Computed values

crystal & symmetry & case & functional & remark & result & measured \\
\hline
Al2Cu4Co & I4mm, tetragonal & neutral V_Cu center (next to 4 Al, 4 Co and 4 Cu), 35-atom cell & DFT (r2SCAN) & doubtful: the cells may be in different spin or electronic states, so their differences needn't come from the stated change & mean radial displacement of the defect's first coordination shell (positive outward) -0.032 Å; maximum host-atom displacement 0.090 Å & - \\
(10-10) GaSc3O surface & P63/mmc, hexagonal & 10.5 Å film & DFT (r2SCAN) & - & E_surf 1.33 J/m^2 & - \\
CaHfO3 & Imma & neutral O vacancy (3-fold site), 30-atom cell & Hartree-Fock & - & calculated occupied-unoccupied gap 8.057 eV & - \\
SnZn2Rh4Si & P4/mmm, tetragonal & - & SCAN+rVV10 & - & density of electronic states g(E) within roughly 0.4 eV on either side of the Fermi level 0.308 states/eV per atom & - \\
2H-CuScO2 & - & Mo_Sc center, 1 in 8 & hybrid DFT (HSE06) & - & calculated largest energy gap near the Fermi level 2.736 eV; calculated occupied-unoccupied gap 2.736 eV; net magnetic moment of the simulation cell (spin only) 3 μB; maximum site-projected spin moment 1.977 μB & undoped CuScO2 (phase not stated): optical gap = 3.3 eV \\
PdMoHf2 & Fm-3m, cubic & - & r2SCAN+D3(BJ)+SOC & - & average volume per atom 17.6 Å³/atom & - \\
V4MoCr3 & Pmmm & - & hybrid DFT (HSE06) & - & density of electronic states g(E) within roughly 0.4 eV on either side of the Fermi level 0.759 states/eV per atom & - \\
(110) CoRhMgSi surface & F-43m, cubic & 8.2 Å film & DFT (r2SCAN) & - & E_surf 1.61 J/m^2 & - \\
Mo3Nb2Ta & Cmmm, orthorhombic & Hf_Mo center (next to 4 Mo and 4 Nb), 1 in 12 & r2SCAN+rVV10 & - & density of electronic states g(E) within roughly 0.4 eV on either side of the Fermi level 0.822 states/eV per atom & - \\
Ni3CaO4 & Pm-3n, cubic & neutral V_Ni center, 32-atom cell & r2SCAN+rVV10 & - & density of electronic states g(E) within roughly 0.4 eV on either side of the Fermi level 0.184 states/eV per atom; spin polarization near E_F -26.85 %; net magnetic moment of the simulation cell (spin only) 3.684 μB; maximum site-projected spin moment 1.110 μB & - \\
(001) Zn6NbTi5 surface & Immm, orthorhombic & 11.9 Å film & DFT-PBEsol & - & density of electronic states g(E) within roughly 0.2 eV on either side of the Fermi level 0.925 states/eV per atom; spin polarization near E_F -5.81 %; maximum site-projected spin moment 0.756 μB & - \\
Al4Ga3Ba & P4/mmm, tetragonal & La_Ba center, 1 in 4 & DFT (r2SCAN) & - & lattice parameter a 4.576 Å; unit-cell parameter c 7.909 Å; doped-site bond distance d_avg, averaged over the 16 nearest neighbours 3.454 Å; relative change in volume per atom -1.461 % & - \\
(100) potassium hydrogen sulfide surface & Cmcm, orthorhombic & 9.3 Å film & WC & - & electron affinity χ 1.38 eV & - \\
InSc3Y2N6 & P3m1, trigonal & - & DFT (r2SCAN) & - & calculated largest energy gap near the Fermi level 0.813 eV; calculated occupied-unoccupied gap 0.813 eV & - \\
Ga3NP2 & Imm2 & As substituting for P, 1 in 10 & DD-RSH-CAM & - & calculated largest energy gap near the Fermi level 1.019 eV; calculated occupied-unoccupied gap 1.019 eV & - \\
Co2CuRu2 & Cm, monoclinic & - & hybrid DFT (HSE06) & - & net magnetic moment μ 1.30 μB/atom & - \\
Au2Cu8Si & C2/m & (100) surface, 19.0 Å film & DFT (r2SCAN) & - & WF 4.61 eV & - \\
NaCl-type cadmium sulphide & - & C_S center, 1 in 16 & DFT-PBEsol & - & lattice parameter a 5.377 Å; doped-site bond distance d_avg, averaged over the 6 nearest neighbours 2.466 Å; relative change in volume per atom -1.116 % & - \\
(010) barite-type TlO4Cl surface & - & 8.6 Å film & HISS & - & IP 8.93 eV & - \\
Ga4YLa3 & P4/mmm, tetragonal & neutral Ga_La center (8-fold site), 32-atom cell, from the pure elements & DFT (r2SCAN) & - & formation energy E_f 1.40 eV & - \\
Ga3B2NP4 & R3m & (11-20) surface, 6.9 Å film & r2SCAN+SOC & doubtful: it includes the strain energy of another functional's geometry & E_surf 0.76 J/m^2 & - \\
(100) Ag3PTe4 surface & Pmn21, orthorhombic & 8.7 Å film & HISS & doubtful: it includes the strain energy of another functional's geometry & E_surf 0.21 J/m^2 & - \\
AlPtRuMo5 & Pmm2, orthorhombic & Ni_Pt center, 1 in 4 & hybrid DFT (HSE06) & - & ΔE_sub 0.93 eV & - \\
MnFe2PtNi2 & P4mm & neutral Fe-on-Mn antisite, 54-atom cell & DFT-PBEsol & not the ground state & density of electronic states g(E) within roughly 0.4 eV on either side of the Fermi level 0.983 states/eV per atom; spin polarization near E_F -29.64 %; net magnetic moment of the simulation cell (spin only) 92.82 μB; maximum site-projected spin moment 3.252 μB & - \\